Calculated properties

Task: estimate the WC result for Mn6MgInC2 (Fm-3m).
Answer: net magnetic moment 0.93 μB/atom

Q: What does GGA-PBE give for the (100) surface of orthorhombic ZnSiN2 (Pna21) (13.1 Å film)?
A: The electron affinity is 3.42 eV.

Q: What does r²SCAN give for an antimony-for-tin substitution in monoclinic C6 Si5 Sn1 (Cm, #8) (1/4 substitution) (remark: doubtful: it includes the strain energy of another functional's geometry)?
A: The substitution energy is 1.31 eV.

Task: estimate the MACE-MPA-0 (machine-learned potential) result for hexagonal Cu3 Fe1 Y6 (P-6, #174).
Answer: formation energy -0.06 eV/atom